Calculated properties

1. Sn₃SbTe₂ [Immm, orthorhombic]: Meep, on r2SCAN+rVV10 wire-grid extinction ratio at 248 nm 8.6 dB, wire-grid transmittance at 248 nm 34 %
2. MgOsF₆ [R3̄, rhombohedral]: Meep, on r2SCAN with the gap of HSE06 wire-grid extinction ratio at 248 nm 0.1 dB, wire-grid transmittance at 248 nm 98 %
3. Y4Ni2InB6 [R-3m]: Meep, on r2SCAN wire-grid extinction ratio at 248 nm 24.7 dB, wire-grid transmittance at 248 nm 44 %
4. NaSrZn2GaSi [Fmmm]: Meep, on r2SCAN wire-grid extinction ratio at 248 nm 19.8 dB, wire-grid transmittance at 248 nm 44 %
5. GaCrO₃ [C2/c, monoclinic]: Meep, on r2SCAN+U with the gap of HSE06 wire-grid extinction ratio at 248 nm 2.2 dB, wire-grid transmittance at 248 nm 92 %
6. Ag₃GeTe₄ [Pm3̄m, cubic]: Meep, on r2SCAN+rVV10 wire-grid extinction ratio at 248 nm 20.2 dB, wire-grid transmittance at 248 nm 45 %
7. MnPt2Au [P4/mmm]: Meep, on r2SCAN wire-grid extinction ratio at 248 nm 21.3 dB, wire-grid transmittance at 248 nm 45 %
8. CuMg₂AlSe₄ [I4̄2m, tetragonal]: Meep, on r2SCAN with the gap of HSE06 wire-grid extinction ratio at 248 nm 16.9 dB, wire-grid transmittance at 248 nm 57 %
9. YNb₆Sn₆ [P6/mmm, hexagonal]: Meep, on r2SCAN wire-grid extinction ratio at 248 nm 34.4 dB, wire-grid transmittance at 248 nm 46 %
10. HfVO₄ [Cmmm, orthorhombic]: Meep, on r2SCAN with the gap of HSE06 wire-grid extinction ratio at 248 nm 27.8 dB, wire-grid transmittance at 248 nm 41 %
11. Mg₃IrO₆ [R3̄, rhombohedral]: Meep, on r2SCAN with the gap of HSE06 wire-grid extinction ratio at 248 nm 2.1 dB, wire-grid transmittance at 248 nm 66 %
12. Mn3FeCo4 [P4/mmm]: Meep, on r2SCAN wire-grid extinction ratio at 248 nm 22.9 dB, wire-grid transmittance at 248 nm 52 %
13. Ba₂Ir₃O₈ [C2/m, monoclinic], gap: own, wavelength: 248, period: 100, width: 30, height: 150: Meep, on r2SCAN wire-grid extinction ratio at 248 nm 12.3 dB, wire-grid transmittance at 248 nm 65 %
14. wolframite-type MgWO₄: Meep, on r2SCAN+U with the gap of HSE06 wire-grid extinction ratio at 248 nm 4.0 dB, wire-grid transmittance at 248 nm 88 %
15. Th3UN6 [R-3], gap: own, wavelength: 248, period: 100, width: 30, height: 150: Meep, on r2SCAN wire-grid extinction ratio at 248 nm 51.2 dB, wire-grid transmittance at 248 nm 41 %
16. LiBC [P6₃/mmc, hexagonal]: Meep, on r2SCAN with the gap of HSE06 wire-grid extinction ratio at 248 nm 20.2 dB, wire-grid transmittance at 248 nm 46 %